Simulation summary

crystal & system & theory & remark & rate of uptake on bare silicon normalised to that on Al$_2$O$_3$ (log10 of the ratio, 400 °C) \\
\hline
bare (100) face of silicon (asymmetric dimers, p(2×2) periodicity) versus noncrystalline Al$_2$O$_3$ carrying 7.2 OH groups per square nanometre & initial uptake of Si2H6 with no inhibitor, precursor gas at 10 Pa & transition-state theory on rev-vdW-DF2//r²SCAN+rVV10 (no better than guessing on published processes) & this method missed its lab check on sticking probabilities; first steps on ideal surfaces, not a film's selectivity; one patch of a glass that a learned potential made; the slab has a lower form; this approach missed its lab check on selectivity & 5.8 \\